We ran DFT-r2SCAN on BaPdSn2 in R-3m and found that its resistivity–mean free path product along the worst axis is 41.1 ×10⁻¹⁶ Ω m². When HfNb2Co9 in R-3m is calculated with DFT-r2SCAN, the resistivity–mean free path product along the worst axis is 16.7 ×10⁻¹⁶ Ω m² and the transport spin polarization P_t is 25 %. When LaMn4Al8 in I4/mmm is calculated with DFT-r2SCAN, the resistivity–mean free path product along the worst axis is 32.4 ×10⁻¹⁶ Ω m². We ran DFT-r2SCAN on CaCo2SbN in Cmcm and found that its resistivity–mean free path product along the worst axis is 79.9 ×10⁻¹⁶ Ω m². When Fe4Ir5Zn in P4/mmm is calculated with DFT-r2SCAN, the resistivity–mean free path product along the worst axis is 25.1 ×10⁻¹⁶ Ω m². We ran DFT-r2SCAN on TiTa6Nb in Amm2 and found that its resistivity–mean free path product along the worst axis is 5.83 ×10⁻¹⁶ Ω m². When Ca2YGa4 in Immm is calculated with DFT-r2SCAN, the resistivity–mean free path product along the worst axis is 67.8 ×10⁻¹⁶ Ω m². When FeSnIrO6 in P-31c is calculated with r2SCAN+U, the resistivity–mean free path product along the worst axis is 315 ×10⁻¹⁶ Ω m² and the transport spin polarization P_t is 100 %.